DFT results

## orthorhombic yttrium scandium aluminum nitride (YScAlN$_{3}$) in No. 47
PBE results
average distance between Al and its 6 nearest neighbours: 2.210 angstrom

## monoclinic aluminum scandium nitride (Al$_{3}$Sc$_{4}$N$_{7}$) in No. 12
PBE results
average distance between Al and its 6 nearest neighbours: 2.119 angstrom

## monoclinic Al1 Nb1 O8 Sc1 Ta1 in No. 8
PBEsol results
average distance between Al and its 6 nearest neighbours: 1.958 angstrom
average distance between Sc and its 6 nearest neighbours: 2.068 angstrom

## Sc3AlN4 in P2/c
r²SCAN results
average distance between Al and its 6 nearest neighbours: 2.141 angstrom

## WAlN2 in Cm
PBE results
average distance between Al and its 6 nearest neighbours: 2.081 angstrom

## ScAlN2 in C2/m
r²SCAN results
average distance between Al and its 6 nearest neighbours: 2.126 angstrom

## monoclinic lithium aluminum gallium oxide (Li$_{3}$AlGa$_{2}$O$_{6}$) in No. 12
PBEsol results
average distance between Al and its 6 nearest neighbours: 1.931 angstrom
average distance between Ga and its 6 nearest neighbours: 1.998 angstrom

## monoclinic indium aluminum gallium nitride (In$_{3}$Al$_{2}$GaN$_{6}$) in No. 12
PBE results
average distance between Al and its 6 nearest neighbours: 2.115 angstrom
average distance between Ga and its 6 nearest neighbours: 2.164 angstrom